Simulation summary

ordered Ge0.8Si0.2 [C2/m] by GFN1-xTB (tight binding) -> calculated E_LUMO − E_HOMO 0.199 eV
ordered Ga0.5Al0.5As [P3m1], neutral As vacancy defect (site 5 of 6), 48-atom cell by PBEsol+D3(BJ) (remark: doubtful: the moment doesn't fit the electron count, so bands are partly filled on this k-mesh) -> calculated E_LUMO − E_HOMO 0.000 eV
Se3Sn2Sr [P-3m1], Cl substituting for Se (next to 6 Sn), 1 in 12 by HSE06 -> calculated E_LUMO − E_HOMO 0.000 eV
BaSrAgSb [F-43m], Ge substituting for Sb, 1 in 8 by TM -> calculated E_LUMO − E_HOMO 0.000 eV
GeSi7 [P-4m2], neutral Ge vacancy, 64-atom cell by optB88-vdW -> calculated E_LUMO − E_HOMO 0.000 eV
In2Ga5Sb7 [P1] by WC -> calculated E_LUMO − E_HOMO 0.000 eV
monoclinic yttrium niobate, Ni substituting for Nb, 1 in 4 by DD-RSH-CAM -> calculated E_LUMO − E_HOMO 1.382 eV, total magnetization of the cell 1 Bohr magnetons, maximum spin magnetic moment on a single atom 1.131 Bohr magnetons
AsGa4PSb2 [Cm], Si substituting for P (site 1 of 2), 1 in 4 by LDA -> calculated E_LUMO − E_HOMO 0.000 eV